Computed values

Q: What does ωB97M-V/SMD//B3LYP-D4 give for the first transition state in the aqueous cleavage of the Si-O bond of Si(CH3)(OH)2-OSiH3 (a cluster model of a low-k organosilicate) by H2PO4⁻ (3 further explicit waters, etchant at 1 mol/L, associative path; at this point: Si-O forms)?
A: The Wiberg bond order (WBO) of the silicon–oxygen bond to the leaving group is 0.63, the IAO atomic charge at the Si centre is 1.79 e, the IAO atomic charge on the departing O atom is -1.03 e and the forming-bond Si–O Wiberg index is 0.24.

Task: estimate the ωB97M-V/SMD//B3LYP-D4 result for the fourth intermediate in the aqueous cleavage of the Si-O bond of SiF3-OGe(OH)3 (a cluster model of SiGe's oxide) by water (helped by H3PO4) (3 further explicit waters, etchant at 1 mol/L, associative path; at this point: adduct).
Answer: Wiberg bond order (WBO) of the silicon–oxygen bond to the leaving group 0.68, IAO atomic charge at the Si centre 2.01 e and IAO atomic charge on the departing O atom -0.97 e

Task: estimate the ωB97M-V/SMD//B3LYP-D4 result for the third intermediate in the aqueous cleavage of the Si-O bond of Si(OSiH3)2(NH2)-OSiH3 (a cluster model of silicon oxynitride) by HF with H3O⁺ (3 further explicit waters, etchant at 1 mol/L, its parts already together, associative path; at this point: adduct).
Answer: Wiberg bond order (WBO) of the silicon–oxygen bond to the leaving group 0.39, IAO atomic charge at the Si centre 1.85 e, IAO atomic charge on the departing O atom -0.83 e and new-bond Si–F Wiberg index 0.53

Q: What does ωB97M-V/SMD//B3LYP-D4 give for the second transition state in the aqueous cleavage of the Si-O bond of Si(CH3)3-OSi(OH)3 (a cluster model of a silylated oxide or low-k film) by OH⁻ (3 further explicit waters, etchant at 1 mol/L, associative path; at this point: Si-O breaks)?
A: The Wiberg bond order (WBO) of the silicon–oxygen bond to the leaving group is 0.22, the IAO atomic charge at the Si centre is 1.52 e and the IAO atomic charge on the departing O atom is -1.06 e.

Task: estimate the ωB97M-V/SMD//B3LYP-D4 result for the second intermediate species formed when an aqueous HF₂⁻ ion breaks the silicon–oxygen bond of the SiO₂ model compound Si(OH)₂F-OSi(OH)₃ (3 further explicit waters, etchant at 1 mol/L, associative path; at this point: adduct).
Answer: Wiberg bond order (WBO) of the silicon–oxygen bond to the leaving group 0.39, IAO atomic charge at the Si centre 1.97 e and IAO atomic charge on the departing O atom -0.90 e

Q: What does ωB97M-V/SMD//B3LYP-D4 give for the intermediate in the aqueous cleavage of the Si-O bond of Si(OH)3-OB(OH)3⁻ (a cluster model of borosilicate glass) by HF (3 further explicit waters, etchant at 1 mol/L, associative path; at this point: adduct)?
A: The Wiberg bond order (WBO) of the silicon–oxygen bond to the leaving group is 0.39, the IAO atomic charge at the Si centre is 1.91 e, the IAO atomic charge on the departing O atom is -0.74 e and the new-bond Si–F Wiberg index is 0.50.

Task: estimate the ωB97M-V/SMD//B3LYP-D4 result for the second saddle point on the path by which HF and H₃O⁺ together cleave the Si–O bond of the SiO₂ model compound SiF₃-OSiH₃ in water (3 further explicit waters, etchant at 1 mol/L, its parts already together, associative path; at this point: H transfer).
Answer: Wiberg bond order (WBO) of the silicon–oxygen bond to the leaving group 0.49, IAO atomic charge at the Si centre 2.08 e and IAO atomic charge on the departing O atom -0.90 e

Task: estimate the ωB97M-V/SMD//B3LYP-D4 result for the Si(OSiH₃)₂F-OSiH₃ cluster model of SiO₂ at the second transition state of H₃PO₄-mediated Si–O bond hydrolysis in water (3 further explicit waters, etchant at 1 mol/L, associative path; at this point: H transfer).
Answer: Wiberg bond order (WBO) of the silicon–oxygen bond to the leaving group 0.69, IAO atomic charge at the Si centre 1.90 e and IAO atomic charge on the departing O atom -1.00 e